At the r2SCAN level, trigonal Rh4Ni8GeSb8Te7 (space group P3m1, no. 156) shows a ΔHf of -0.30 eV per atom.
At the r2SCAN level, MoRu3 (space group P-6m2) shows a ΔHf of 0.06 eV per atom.
At the r2SCAN level, tetragonal NdNiB (neodymium nickel boride) (space group P4/nmm, no. 129) shows a ΔHf of -0.40 eV per atom.
According to r2SCAN, hexagonal YPaAs2 (yttrium protactinium arsenide) (space group P63/mmc, no. 194) has a ΔHf of -1.44 eV per atom.